DFT results

With PBE0-D3(BJ), we obtain for gaseous GaH2Br an electric dipole moment of 1.89 D, a HOMO eigenvalue of -8.02 eV, a theoretical frontier orbital energy gap of 6.13 eV, a ZPE of 37.1 kJ mol⁻¹, a standard-state entropy at 298 K of 276 J/(mol K) and a harmonic vibrational frequency of the most intense IR band of 731 1/cm.
With RPBE//r2SCAN+rVV10, we obtain for the removal of one surface atom as SiO(g) on dimerized Si₀.₅Ge₀.₅(100) (2×1) with one H at each end of every dimer, after O adsorption at an areal density of 6.5 atoms per nm² (1.23 nm² surface cell) (remark: not checked against measurements; a rebuilt layer, which a real surface needn't reach; an upper bound; one random arrangement of the alloy) a minimum removal energy over the sites sampled, any ligands coming from the surface of 3.00 eV.
With r2SCAN-D4//ωB97X-D3(BJ), we obtain for the Ni(CO)⁻ + C₂H₄⁺ ion-pair channel of gas-phase Ni(C₂H₄)(CO) under electron impact (remark: not checked against measurements) a thermodynamic threshold energy at 0 K of 11.32 eV.
Calculations on an O atom (bonded to 2 Si at 1.62 Å with an angle of 152°; 2.0 Å from the defect's centre; 0.1 Å into the amorphous SiO2 from the interface) at a Si dangling bond (backed by two Si and one O) with added F (charge 0; 0.2 Å into the Si from the interface) in a stack of SiO₂-covered Si(001) (model #3) with PBEsol ΔSCF on HSE06 geometries (remark: atoms' shifts narrowly missed their lab check; one small model of the interface) yield an O 1s BE shift vs. the same atom without the defect of 0.19 eV, an O 1s initial-state shift referenced to the same atom without the defect of 0.17 eV and a screening part of the defect-induced O 1s core-level shift (same atom, with vs. without the defect) of 0.02 eV.